tetragonal HfPd₆Sn (space group P4/mmm)
functional: r2SCAN meta-GGA
volume-normalised absorption cross-section of a small spherical particle in water over 400–700 nm: 11 μm²/μm³
volume-normalised absorption cross-section of a small spherical particle in water over 700–1350 nm: 2.9 μm²/μm³